With rev-vdW-DF2, we obtain for solid Mo(C4H6)3 (C4H6 has SMILES C=CC=C) (molecular crystal, space group P63/m, 2 formula units per primitive cell, an ordered model of a disordered crystal) (remark: this method missed its lab check on differences between like compounds; melting and decomposition are ignored; this method overstates metal-organics' vapor pressures, on average over tenfold; this functional's sublimation energies depend on the pseudopotentials) a log₁₀(P_sat/Pa) at 25 °C of -1.6, a log₁₀(P_sat/Pa) at 75 °C of 0.7, a log₁₀(P_sat/Pa) at 125 °C of 2.4, a log₁₀(P_sat/Pa) at 175 °C of 3.7 and a T_sub at a vapor pressure of 1 Torr of 390 K.
Calculations on single W atom on Se-deficient freestanding monolayer GaSe, one Se atom removed from the top surface with RPBE on r²SCAN+rVV10 geometries (remark: not checked against measurements; a trap on the path costs more to leave; assumes that the spin changes freely; leaving the opening costs more) yield a permeation barrier through the sheet from the upper side, relative to the adsorption site where the atom lands of 2.40 eV and an Ea for penetration of the sheet from below, from the landing site of 3.25 eV.
With r²SCAN+rVV10, we obtain for a surface O atom (bonded to Zr, and to Mo of the adsorbate; 0.8 Å above the adsorbate-free surface's top heavy atom) beside the adsorbed product of the step O-H* + MoO2Cl2 → O-MoO2Cl* + HCl on (1̄11)-oriented monoclinic ZrO₂ after surface hydroxylation (4.5 × 10¹⁴ OH/cm² in bridging sites) (coverage 0.75 per nm²) (remark: the product may have lower forms) an O–Zr bond length of 2.21 angstrom and a surface–adsorbate O–Mo bond length of 1.78 angstrom.
Calculations on the Cl⁻ + Zn(OSiH₃)⁺ ion-pair channel of gas-phase ZnCl(OSiH₃) under electron impact with B2GP-PLYP-D3(BJ)//ωB97X-D3(BJ) (remark: not checked against measurements) yield a thermodynamic threshold energy at 0 K of 9.59 eV.
Calculations on Al₀.₇₅Sc₀.₂₅N (wurtzite), Ca content 2.08% and Hf content 2.08% of cation sites (stress-free, one quasi-random Al34Sc12HfCaN48 cell) with r²SCAN (remark: the same calculation in r2SCAN+rVV10 missed its lab check) yield a high-frequency dielectric constant perpendicular to the c axis of 4.86 and an εzz^∞ (z ∥ c) of 5.07.
Calculations on cleavage of oxygen from surface-bound OSiO, with SiO and O both staying adsorbed, on CoSi₂(111) terminated by silicon with optB88-vdW//rev-vdW-DF2 (remark: not checked against measurements) yield a reaction energy E_rxn, non-interacting separate adsorbates of 1.16 eV.
Calculations on the gas-phase reaction YPh3 → YPh2 + Ph with a collision-limit estimate on PBE0-D3(BJ) (remark: not checked against measurements) yield a maximum possible log10 k∞ at 200 °C, k∞ in s⁻¹ of -16.2, a maximum possible log10 k∞ at 300 °C, k∞ in s⁻¹ of -10.0 and a maximum possible log10 k∞ at 400 °C, k∞ in s⁻¹ of -5.6.
Calculations on Cu(111) with adsorbed CF₃ and no other surface species or termination layer (coverage 1.14 per nm², intact) with r²SCAN+rVV10 yield a closest bonding distance of adsorbate C to surface Cu of 1.97 angstrom and a largest Δr(C–F) upon adsorption of 0.050 angstrom.
With LAK on r²SCAN geometries, we obtain for an H atom (neighbours Zn at 1.64 Å (which has 4 O), Zn at 1.77 Å (3 O); nearest O at 2.57 and 2.67 Å) at an O vacancy holding one H (charge -1; as H on metal; the missing O was bonded to 1 In, 1 Ga and 2 Zn; nearest metals Zn at 1.9 Å, Zn at 2.1 Å, In at 2.7 Å, Ga at 2.7 Å and Zn at 3.1 Å) in a-InGaZnO₄ (remark: such values missed their lab check, which had only other elements; a learned potential made the glass; metals trap two of the electrons, and in HSE06 such forms are almost never as stable as charge +1) a C_Q(²H) of 0.062 MHz and an EFG asymmetry parameter η of 0.19.
With ωB97M-V//ωB97X-D3(BJ), we obtain for gaseous HfCl4(OMe2) (name: tetrachloro(dimethyl ether)hafnium) (remark: not checked against measurements) a vertical ionization energy of 10.96 eV, an adiabatic ionisation energy of 9.82 eV, a vertical first electron affinity of 0.36 eV, an adiabatic EA of 0.75 eV and a vertical detachment energy (VDE) of the anion of 1.55 eV.
With r²SCAN+rVV10, we obtain for an inhibitor layer of butyltrihydroxysilane (bound by Si(nBu)(OH)3 → SiC4H11O3* + ½ H2) on clean (110) facet of W (1.48 nm² cell) (remark: this method missed its lab check on layers' densities and losses; its electronic state is in doubt) an incremental reaction energy per molecule from 4.7 to 5.4 molecules per nm² of -1.82 eV and an incremental reaction energy per molecule from 5.4 to 6.1 molecules per nm² of 1.09 eV.
With r²SCAN ΔSCF on r²SCAN+rVV10 geometries, we obtain for a C atom (in C6H18HfN3; bonded to 3 H and N; one of 6 alike) of the adsorbed product of the step S-H* + Hf(NMe2)4 → S-Hf(NMe2)3* + HNMe2 on zinc-blende ZnS(110), with one H2S for each top Zn, a third of them split into SH and H (coverage 0.82 per nm²) (remark: its lab check passed, but had no case like this; the surface is metastable, as it has a lower form; the product may have lower forms) a C 1s core-electron binding energy (CEBE) from the adsorbate-free substrate's vacuum level on a scale anchored to one measured line of 290.23 eV.
With RPBE on r²SCAN+rVV10 geometries, we obtain for one Ru atom on a free-standing octahedral (1T) SnS₂ monolayer missing one S atom from the upper face and a nearest S atom from the lower face (remark: not checked against measurements) an activation energy for penetration of the sheet from the site where it lands of 1.41 eV.
With ωB97M-V//ωB97X-D3(BJ), we obtain for the gas-phase dissociation 1,3-C4H6 → C2H3 + C2H3 (parent molecule: 1,3-butadiene) (remark: not checked against measurements) a bond strength (BDE, 0 K) of 4.93 eV.
Calculations on an O atom (bonded to 1 In and 3 Zn; 3.01 Å from the defect) at interstitial H (charge -1; as H on metal; nearest metals Zn at 1.7 Å, Zn at 1.8 Å, In at 2.2 Å, Zn at 3.3 Å and Zn at 3.3 Å) in amorphous In-Zn oxide (In:Zn = 1:1) with LAK on r²SCAN geometries (remark: such values missed their lab check; a learned potential made the glass; usually not the lowest form at this charge; includes a lasting rearrangement of the glass) yield a ¹⁷O QCC (C_Q) of 1.42 MHz.
With r²SCAN+rVV10, we obtain for h-BN-like GaN with 12.5% Zr and 4.17% compensating vacancies on the cation sublattice, constrained to be planar (stress-free, one quasi-random Ga40Zr6N48 cell) (remark: not checked against measurements) a ΔE relative to wurtzite of 309.6 meV per formula unit.